First-principles data

When the reaction Hf(NEtMe)4 → Hf(NEtMe)3* + NEtMe* (Hf(NEtMe)4 = tetrakis(ethylmethylamido)hafnium) on bare (0001) face of ruthenium (1.01 nm² cell, gas at 10 Pa) is calculated with transition-state theory on rev-vdW-DF2//r2SCAN+rVV10 (remark: this method missed its lab check on sticking probabilities; crowded by its periodic images; the product can fall back, so it assumes a further step that takes 1 s; with estimated vibrations), the log10 of the net rate per site in s⁻¹, ignoring competing reactions (150 °C) is -7.1, the log10 of the net rate per site in s⁻¹, ignoring competing reactions (250 °C) is -5.9, the log10 of the net rate per site in s⁻¹, ignoring competing reactions (350 °C) is -5.0 and the log10 of the net rate per site in s⁻¹, ignoring competing reactions (450 °C) is -4.3.
We ran HSE06+rVV10 on r2SCAN+rVV10 geometries on isolated Rh atom on free-standing monolayer 1H-MoS₂ containing a tilt grain boundary of misorientation angle 21.8° made of 5- and 7-membered rings with Mo-Mo homoelemental bonds (remark: not checked against measurements; leaving the opening costs more) and found that its barrier to pass through the sheet from where it lands is 1.27 eV.
When the aqueous cleavage of the Ga-O bond of Ga(OH)2(H2O)-OSn(OH)3 (a cluster model of an oxide of In, Ga, Zn or Sn, such as IGZO or ITO) by F⁻ (3 further explicit waters, etchant at 1 mol/L, a path on which the metal first binds the new group) is calculated with B3LYP-D4/C-PCM (remark: this method missed its lab check; the metal has fewer neighbors than in many solids, so may react far more easily than its film; the metal may hold too few waters; ωB97M-V's barriers on metals are below measured ones; forms with a further bridge, which can be much lower, were left out), the Gibbs energy rise at 25 °C (between the two points that set ωB97M-V's barrier) is 18.0 kJ/mol.
We ran r2SCAN+rVV10 on the reaction N-H* + Hf(MeCp)2Me(OMe) → N-Hf(MeCp)2Me* + MeOH (Hf(MeCp)2Me(OMe) = methoxo(methyl)bis(methylcyclopentadienyl)hafnium) at a full inhibitor layer of acetic acid (bound by AcOH + NH2* → C2H3O2* + NH3; 4.3 per nm²), less one molecule per cell, on a-Si₃N₄ slab terminated by NH₂ (4.3 nm⁻²) and NH (4.3 nm⁻²) (1.16 nm² cell) (remark: not checked against measurements; a spectator ligand has slipped on or left its metal; its edge-sharing tetrahedra may be unusually reactive; one patch of a glass that a learned potential made; the slab has a lower form) and found that its transition-state energy (relative to the separated reactants) is 1.39 eV, its activation barrier (from the adsorbed state) is 2.46 eV, its shift of the transition-state energy by the inhibitor (inhibited less uninhibited surface, each at its best site) is 1.48 eV, its reaction energy (from the separated reactants to the adsorbed products) is 1.06 eV and its reaction energy (from the separated reactants to the separated products) is 1.54 eV.
When an O atom (bonded to 4 In; 2.73 Å from the defect) at interstitial H (charge -1; as H on metal; nearest metals In at 2.0 Å, In at 2.0 Å, In at 2.5 Å, In at 3.0 Å and Zn at 3.1 Å) in amorphous In-Ga-Zn oxide (In:Ga:Zn = 10:1:1) is calculated with HSE06 on r2SCAN geometries (remark: such values missed their lab check; a learned potential made the glass; usually not the lowest form at this charge), the quadrupole coupling C_Q of ¹⁷O is 2.95 MHz.
We ran ωB97M-V//ωB97X-D3(BJ) on the dissociation of rearranged CF₂I₂⁺ into CFI₂⁺ and F in the gas phase (remark: not checked against measurements) and found that its dissociation energy at 0 K is 2.90 eV.
We ran DD-PBE0 on HSE06 geometries on the C(O)–F(O) pair in monoclinic hafnia (charge 0, spin 1/2, on the O site with 4 Hf at a mean 2.20 Å and the O site with 3 Hf at a mean 2.08 Å, about C1 symmetry, nucleus: O with 4 Hf at 2.13 to 2.27 Å, 2.75 Å from the atom with the most spin) (remark: this charge is never the stable one) and found that its isotropic ¹⁷O hyperfine coupling a is -12.7 MHz, its axial ¹⁷O hyperfine coupling b (A∥ = a + 2b) is -5.72 MHz and its net spin on the atom (in its Voronoi cell) is 0.037 electrons.
When AlH(CH₃)₂* dissociation into AlH(CH₃)* and CH₃* on the Al/Rh-terminated RhAl(110) surface is calculated with RPBE//rev-vdW-DF2 (remark: a bond is so stretched that an adsorbate may be little more than its pieces; only an estimate, as no saddle converged), the activation barrier from the adsorbed reactant is 0.38 eV.
We ran HSE06 on Cl(S) in 2H-tungsten disulfide (space group P6₃/mmc) (remark: this method missed its lab check on levels) and found that its zero phonon line (hole capture at charge 0) is 1.05 eV, its relaxation energy (hole capture at charge 0) is 0.41 eV, its mean phonon energy (hole capture at charge 0) is 23 meV, its lower bound on the Huang Rhys factor (hole capture at charge 0) is 17.6, its classical barrier to nonradiative capture (hole capture at charge 0) is 0.24 eV and its emission peak if radiative (hole capture at charge 0) is 0.64 eV.
We ran r2SCAN+rVV10 on a short-circuited Ru(0001)/Hf₀.₅Zr₀.₅O₂(111)/Ru(0001) capacitor with a polar Pca2_1 film (8 cation planes thick, ordered alloy, hcp Ru strained to fit the film, abrupt single-domain model, polarization counted from cubic fluorite, planes counted from the interface that the polarization points away from) (remark: not checked against measurements) and found that its out-of-plane polar cation-anion offset in cation plane 1 is 0.16 Å, its out-of-plane polar cation-anion offset in cation plane 2 is 0.18 Å, its out-of-plane polar cation-anion offset in cation plane 3 is 0.18 Å, its out-of-plane polar cation-anion offset in cation plane 4 is 0.18 Å, its out-of-plane polar cation-anion offset in cation plane 5 is 0.18 Å and its out-of-plane polar cation-anion offset in cation plane 6 is 0.18 Å.
We ran HSE06 on a Si dangling bond (backed by three Si, a centre of the Pb family) near the interface of SiO₂/Si(001) interface (model 4) (1.3 Å into the Si from interface 1) (remark: one site in one model; this method failed its lab check) and found that its effective correlation energy U (charge 0) is 1.15 eV.
We ran B3LYP-D4/C-PCM on the fifth transition state in the aqueous cleavage of the Si-N bond of Si(NH2)2F-NHSiH3 (a cluster model of silicon nitride) by HF2⁻ (2 further explicit waters, etchant at 1 mol/L, associative path; at this point: H transfer) and found that its Si-N distance (bond to the leaving group) is 2.027 Å and its magnitude of the imaginary frequency is 1011 cm-1.
We ran r2SCAN+rVV10 on rescaled r2SCAN geometries on one F atom captured by the Si monovacancy in tantalum disilicide (space group P6₂22) (remark: not checked against measurements) and found that its log10 of the vacancies per host atom needed to trap half of the F (100 °C) is -38.6, its log10 of the vacancies per host atom needed to trap half of the F (400 °C) is -21.6 and its log10 of the vacancies per host atom needed to trap half of the F (800 °C) is -13.7.
When gaseous WOCl3(PMe3) (name: trichlorooxo(trimethylphosphine)tungsten) is calculated with ωB97M-V//ωB97X-D3(BJ) (remark: not checked against measurements), the adiabatic ionization energy is 7.52 eV.
We ran RPBE on rescaled r2SCAN geometries on an unsupported Ø 1.25 nm nanowire with [110] axial orientation, made of niobium phosphide (space group I4₁md) (36 atoms per repeat, as Nb18P18) (remark: partly reconstructed from the ideal cut; functionals differ widely on its moments; its moments gain little, and may vanish with more k-points) and found that its largest atomic magnetic moment is 0.45 μB, its lowest atomic magnetic moment (negative if opposed to the largest) is -0.02 μB and its net sum of the atomic magnetic moments (per 36-atom cell) is 0.60 μB.
We ran HSE06 on r2SCAN geometries on a Ga atom (bonded to 5 O; 3.83 Å from the defect) at an O vacancy holding one H (charge -1; as H on metal; the missing O was bonded to 3 Ga; nearest metals Ga at 1.6 Å, Ga at 1.6 Å, Ga at 2.1 Å, Ga at 3.3 Å and Ga at 3.4 Å) in amorphous Ga2O3 (remark: such values missed their lab check; a learned potential made the glass; metals trap two of the electrons, and in HSE06 such forms are almost never as stable as charge +1) and found that its quadrupole coupling C_Q of ⁷¹Ga is -15.7 MHz.
When an In atom (bonded to 5 O at 2.08 to 2.28 Å) in amorphous In-Ga-Zn oxide (In:Ga:Zn = 2:2:1) (defect-free, quenched sample 2) is calculated with HSE06 on r2SCAN geometries (remark: such values missed their lab check, which had only other elements; a learned potential made the glass), the quadrupole coupling C_Q of ¹¹⁵In is -197 MHz.
When the reaction Zr* + 4 F* + 2 CH4(g) → Zr vacancy + ZrF2(CH3)2(g) + 2 HF(g) at a top Zr atom (originally bonded to already come out onto the surface, 6.4 Å from its site, and has 6 F) on ZrO₂(-111) (monoclinic, fluorinated surface, 18.0 F/nm²) (in a rebuilt form of the surface, 1.33 nm² cell) is calculated with RPBE//r2SCAN+rVV10 (remark: r2SCAN+rVV10 missed its lab check on which materials etch; the surface has many rebuilt forms, and lower ones may exist; the surface is metastable, as it has a lower form), the overall reaction energy per atom removed is 5.65 eV.
We ran B3LYP-D4/C-PCM on the third intermediate in the aqueous cleavage of the Si-N bond of SiF3-NHSiH3 (a cluster model of silicon nitride) by HF with HCl (3 further explicit waters, etchant at 1 mol/L, its parts already together, associative path; at this point: adduct) and found that its Si-N distance (bond to the leaving group) is 1.943 Å, its Si-O distance (new bond) is 1.906 Å and its angle between the new bond and the bond to the leaving group is 88 degrees.
We ran RPBE//rev-vdW-DF2 on CHCCHCO_ads on rhodium (111) (remark: the same calculation in rev-vdW-DF2 missed its lab check on binding energies) and found that its harmonic free energy of adsorption at 10 Pa (200 °C) is -1.08 eV, its harmonic free energy of adsorption at 10 Pa (300 °C) is -0.76 eV and its harmonic free energy of adsorption at 10 Pa (400 °C) is -0.44 eV.
When a Xe atom (in FXe; bonded to F, and to O of the surface) of reacted XeF2 (split into FXe (on O) and F (on Si)) on dried non-crystalline SiO₂ with strained, surface-exposed Si and free OH at an areal density of 1.4 nm⁻² (coverage 0.69 per nm²) is calculated with r2SCAN+rVV10 (remark: one small patch, and a learned potential made the glass; the surface is metastable, as it has a lower form; other products may be lower), the bond length Xe-F is 2.05 Å, the bond length Xe-O (to the surface) is 2.03 Å and the height above the adsorbate-free surface's top heavy atom is 0.4 Å.
We ran RPBE on Ag(Mo) in molybdenum disilicide (space group I4/mmm) (remark: not checked against measurements) and found that its formation energy relative to that of Ag's most stable site (extreme Mo-rich limit, where a native defect costs no energy) is 4.64 eV, its formation energy relative to that of Ag's most stable site (extreme Si-rich limit, where a native defect costs no energy) is 0.00 eV and its formation energy relative to that of Ag's most stable site (chemical potentials midway between their two extremes) is 0.62 eV.
When the reaction CHCH(C)O* → CHCHO* + C* on Ir(211) is calculated with harmonic transition-state theory on rev-vdW-DF2 (remark: this method missed its lab check on barriers), the log10 of the forward rate constant in s⁻¹ (200 °C) is 7.5, the log10 of the forward rate constant in s⁻¹ (300 °C) is 8.5, the log10 of the forward rate constant in s⁻¹ (400 °C) is 9.2 and the log10 of the backward rate constant in s⁻¹ (300 °C, per site at unit coverages) is 1.8.
When rutile TiO2 with 1 Al for Ti and 1 Ta for Ti in 8 formula units (lowest arrangement found, (101) film clamped to the lattice of SnO2, space group P1, the ideal rutile cell's axes) is calculated with PBEsol (remark: the same calculation in r2SCAN+rVV10 missed its lab check; for one orientation of the dopants; the cell is polar, so this may be a frozen ferroelectric's response; r2SCAN+rVV10 missed a lab check of how strain shifts anatase's soft mode; undoped rutile TiO2 comes out much too soft), the soft-mode frequency along a is 49 cm-1, the soft-mode frequency along b is 49 cm-1, the soft-mode frequency along c is 166 cm-1, the soft-mode share of the ionic permittivity along a is 0.35, the soft-mode share of the ionic permittivity along b is 0.38 and the soft-mode share of the ionic permittivity along c is 0.31.
When an O atom (bonded to 1 In, 1 Ga and 1 Zn; 2.00 Å from the defect) at interstitial H (charge +1; as a hydroxyl; nearest metals In at 2.6 Å, In at 2.6 Å, Zn at 2.8 Å, In at 2.8 Å and Zn at 3.0 Å) in amorphous InGaZnO4 of low density (4.75 g/cm³) is calculated with LAK on r2SCAN geometries (remark: such values missed their lab check; a learned potential made the glass), the quadrupole coupling C_Q of ¹⁷O is 3.45 MHz.
When the (101)[010] symmetric tilt grain boundary in C11b WSi2 (pulled along its normal at 0 K with the lateral lattice held, 24-site bicrystal 3.2 Å across at its narrowest with boundaries 12 Å apart, 450 eV cutoff, strain counted from the clean bicrystal's length, tension positive) is calculated with r2SCAN (remark: not fully relaxed), the normal stress (at 16.5% strain) is 25.7 GPa and the normal stress (at 18% strain) is 28.1 GPa.
When B on Ga's site next to P on N's site in wurtzite GaN (space group P63mc) (charge 0, atom: B with 3 N at 1.64 to 1.65 Å and 1 P at 1.96 Å, part of the defect) is calculated with r2SCAN, the Bader charge of B (ground state) is 1.97 e.
When a 4-atom magnesium nucleus on the surface of monolayer WSe₂ (lowest form found, unreacted with the surface) is calculated with HSE06+D3(BJ)//r2SCAN+rVV10 (remark: the same calculation in r2SCAN+rVV10 missed its lab check), the binding energy per atom against free atoms (positive if bound) is 0.77 eV and the energy to split into adsorbed clusters of 2 and 2 atoms is 0.81 eV.
When a single gas-phase pair of neutral Sc and Y atoms (lowest electronic state found, head-on collision, by centre-of-mass energy) is calculated with scalar-relativistic PBE0 (remark: not checked against measurements), the distance of closest approach (at 1 eV) is 1.968 Å, the distance of closest approach (at 3 eV) is 1.823 Å, the distance of closest approach (at 10 eV) is 1.602 Å, the distance of closest approach (at 30 eV) is 1.349 Å, the distance of closest approach (at 100 eV) is 1.061 Å and the distance of closest approach (at 300 eV) is 0.814 Å.
When adsorbed MoO₂(HCl)N on β-phase Mo₂N(001) with a mixed Mo–N termination is calculated with rev-vdW-DF2 (remark: some starts fell apart, so it may be short-lived), the shortest bond from adsorbate Mo to surface Mo is 2.62 Å, the shortest bond from adsorbate N to surface Mo is 2.10 Å, the shortest bond from adsorbate O to surface Mo is 2.01 Å, the Mo-Cl bond length within the adsorbate is 2.87 Å, the Cl-H bond length within the adsorbate is 1.30 Å and the Mo-N bond length within the adsorbate is 1.83 Å.
We ran PBEsol + Boltzmann transport with a constant relaxation time on C49 HfSi2 (space group Cmcm) (r2SCAN structure, axes c < a < b) (remark: the same calculation in r2SCAN missed its lab check on Hall coefficients for a constant mean free path; so anisotropic that a polycrystal's value can lie far from the mean) and found that its ordinary weak-field Hall coefficient at 295 K (negative if electron-like) (field along a) is -16.5 ×10⁻¹⁰ m³/C, its ordinary weak-field Hall coefficient at 295 K (negative if electron-like) (field along b) is -2.58 ×10⁻¹⁰ m³/C, its ordinary weak-field Hall coefficient at 295 K (negative if electron-like) (field along c) is -18.5 ×10⁻¹⁰ m³/C and its ordinary weak-field Hall coefficient at 295 K (negative if electron-like) (averaged over directions) is -12.5 ×10⁻¹⁰ m³/C.
We ran PBEsol on polar o-Hf₀.₅Zr₀.₅O₂ co-doped on the cation sublattice with Sc (3.12%) and P (3.12%) (stress-free, one quasi-random Hf15Zr15ScPO64 cell, single domain, axis 1 the long one and 3 along the polarization as counted from fluorite) (remark: not checked against measurements) and found that its elastic constant C44 is 80 GPa, its elastic constant C55 is 76 GPa and its elastic constant C66 is 111 GPa.